Computed values

Q: What does PBE give for ordered Hf$_{0.25}$Zr$_{0.25}$Ti$_{0.5}$O$_{2}$ (space group I$\bar{4}$, no. 82) (same cell size and shape as HfZrGe$_{2}$O$_{8}$)?
A: The calculated band gap is 3.23 eV.

Q: What does GW (G0W0 from PBE) give for cubic ZrO$_{2}$?
A: The calculated band gap is 4.78 eV.
Experiment gives it a band gap of 5.8 eV (cubic fluorite, indirect).

Q: What does HSE06@PBE give for Ga$_{2}$MgGeN$_{4}$ (space group Pmm2, no. 25) (+1% (001) biaxial strain)?
A: The calculated band gap is 2.32 eV.

Q: What does PBEsol give for AlAuTeSe (space group P4/nmm, no. 129)?
A: The calculated band gap is 0.00 eV.